Simulation summary

Ca3 Mg1 N1 (space group Pm3̄m, #221), Fe substituting for Mg (Fe_Mg), 1 in 8; vdW-DF-cx; density of states within about 0.4 eV of the Fermi energy 0.769 states/eV per atom; degree of spin polarisation around EF -13.09 %; total spin moment ms of the cell 2.718 μ_B; maximum local spin moment 3.037 μ_B
HfTi5C3 (space group C2/m), neutral C vacancy (site 4 of 4), 36-atom cell; PBEsol; density of states within about 0.4 eV of the Fermi energy 0.745 states/eV per atom